DFT results

Calculations on Cd$_{24}$Be$_{5}$GeSe$_{30}$ in C2 with HSEsol yield an average volume per atom of 25.7 Å³/atom.